Computed values

ZrGe2SiO8 (space group C2/m), Bi substituting for Zr, 1 in 4
functional: PBE
remark: doubtful: it includes the strain energy of another functional's geometry
substitution energy: 8.4 eV

calcite-type AlBO3, Zn substituting for B, 1 in 8
functional: WC
remark: doubtful: it includes the strain energy of another functional's geometry
substitution energy: 6.3 eV

tungsten(VI) oxide (space group P4/nmm), P on the O site (P_O) (next to 1 W), 1-in-24 doping, with -0.8% equibiaxial strain parallel to (001)
functional: revPBE
remark: doubtful: it relaxed to a cell whose proportions differ from the given one's by over 8%
substitution energy: 5.2 eV

PbCdI4 (space group R-3m), In substituting for Pb, 1 in 4
functional: PBE+D3(BJ)
substitution energy: 0.8 eV

ZnSiPAs (space group Cc), Al substituting for Si, 1 in 8
functional: LDA
substitution energy: 0.1 eV

Ga7AlAs8 (space group Pm), Ge substituting for As (site 1 of 6), 1 in 16
functional: PBEsol
substitution energy: 1.1 eV

HfMoC (space group P3m1), Zr on the Hf site (Zr_Hf), 1/9 substitution
functional: PBE
substitution energy: 0.2 eV

Li2NbBiO6 (space group R-3), Ti on the Nb site (Ti_Nb), 1/4 substitution
functional: PBE
substitution energy: 1.8 eV

sinoite (disilicon dinitride oxide), Cl on the O site (Cl_O), 1/6 substitution
functional: SevenNet-0 (machine-learned potential)
substitution energy: 3.8 eV

KNaTa2O6 (space group P4/mmm), Cl substituting for O (4-fold site), 1 in 24
functional: r2SCAN
remark: doubtful: it includes the strain energy of another functional's geometry
substitution energy: 4.0 eV

Y2Sc2AlN5 (space group R3m), S on the N site (S_N) (next to 6 Y), 1/15 substitution
functional: MACE-MPA-0 (machine-learned potential)
substitution energy: 0.7 eV

magnesium silver antimonide (space group I-4m2), Te on the Sb site (Te_Sb), 1-in-8 doping, with +1.2% equibiaxial strain parallel to (001)
functional: PET-OMat-S (machine-learned potential)
remark: doubtful
substitution energy: -0.1 eV

NbWS2Se2 (space group P-6m2), Mo on the W site (Mo_W), 1/4 substitution
functional: LDA
remark: doubtful: it includes the strain energy of another functional's geometry
substitution energy: -0.3 eV

Ga3Al3N5P (space group P3m1), Si on the Ga site (Si_Ga) (site 2 of 3), 1/9 substitution
functional: PBE
substitution energy: 0.5 eV

NbWSe2Te2 (space group P3m1), I on the Te site (I_Te) (next to 3 Nb), 1/8 substitution
functional: optB88-vdW
remark: doubtful: it includes the strain energy of another functional's geometry
substitution energy: -0.8 eV

ordered Mg0.75Cd0.25O (space group P4/mmm), Cl on the O site (Cl_O) (site 2 of 3), 1-in-16 doping, with -1% equibiaxial strain parallel to (001)
functional: SevenNet-l3i5 (machine-learned potential)
substitution energy: 3.8 eV

NbW2SnS8 (space group P-6m2), Te on the S site (Te_S) (site 2 of 4), 1/24 substitution
functional: rev-vdW-DF2
substitution energy: 1.3 eV

Sn2PtS4Se2, Sb on the Se site (Sb_Se) in a sheet, 1/6 substitution
functional: r2SCAN
remark: doubtful: it includes the strain energy of another functional's geometry
substitution energy: 1.4 eV

PbCdS2 (space group R-3m), Sb substituting for Pb, 1 in 7
functional: PBEsol
remark: doubtful
substitution energy: 1.4 eV

cubic sodium bismuthide, Te on the Bi site (Te_Bi), 1/8 substitution
functional: PBEsol
substitution energy: -0.7 eV

B2 TiZn (space group Pm-3m), Hf substituting for Ti, 1 in 16
functional: PET-OMat-S (machine-learned potential)
substitution energy: 0.1 eV

HfMoCN (space group P3m1), Zr on the Hf site (Zr_Hf), 1/9 substitution
functional: r2SCAN
substitution energy: 0.0 eV

Au6SnGe (space group Pmm2), Pb substituting for Sn, 1 in 4
functional: PET-OMAD-S (machine-learned potential)
remark: doubtful: it relaxed to a cell whose proportions differ from the given one's by over 8%
substitution energy: 0.6 eV

Ga7Te10 (space group R32), Si on the Ga site (Si_Ga) (site 1 of 3), 1/14 substitution
functional: SevenNet-l3i5 (machine-learned potential)
substitution energy: 0.8 eV